First-principles data

- Ba₂LaAg₆ [#191]: r²SCAN+SOC (remark: doubtful: it includes the strain energy of another functional's geometry) formation energy per atom -0.26 eV per atom
- Ga8Se3S5 [Cm]: BLYP+D3(BJ) (remark: doubtful: it includes the strain energy of another functional's geometry) formation energy per atom -0.74 eV per atom
- FeRhCo₂ [#119]: r²SCAN+rVV10 (remark: doubtful: it includes the strain energy of another functional's geometry) formation energy per atom -0.03 eV per atom
- W₄S₆TeSe [#6]: MACE-MPA-0+D3(BJ) (machine-learned potential) formation energy per atom -0.77 eV per atom
- UFe₂CSi [#63]: LDA (remark: doubtful: it includes the strain energy of another functional's geometry) formation energy per atom -0.44 eV per atom
- Ba₄AgIn [#123]: PBEsol formation energy per atom -0.23 eV per atom
- LiCu₂SbS₄ [#7]: PBEsol formation energy per atom -0.45 eV per atom
- Ti₄CoAl₃ [#8]: LDA (remark: doubtful: it includes the strain energy of another functional's geometry) formation energy per atom -0.27 eV per atom
- Cd₂SnPbP₄ [#82]: PBEsol+D3 formation energy per atom -0.02 eV per atom
- Ba3Lu2O6 [I4/mmm]: r²SCAN+rVV10 formation energy per atom -3.34 eV per atom
- Mn₄RhCo₃ [#139]: HSE06 (remark: doubtful: it includes the strain energy of another functional's geometry) formation energy per atom -0.09 eV per atom
- Hg₃S₂Se [#36]: r2SCAN formation energy per atom -0.23 eV per atom
- NiSiSe [#29]: LDA (remark: doubtful: it includes the strain energy of another functional's geometry) formation energy per atom -0.36 eV per atom
- MoSeTe [#44], isolated sheet, 1-layer-thick film: LDA (remark: doubtful: it includes the strain energy of another functional's geometry) formation energy per atom -0.44 eV per atom
- SnSi₈C [#160]: SCAN+rVV10 (remark: doubtful: it includes the strain energy of another functional's geometry) formation energy per atom 0.30 eV per atom
- ScBiO₃ [#62]: SOGGA (remark: doubtful: it includes the strain energy of another functional's geometry) formation energy per atom -2.41 eV per atom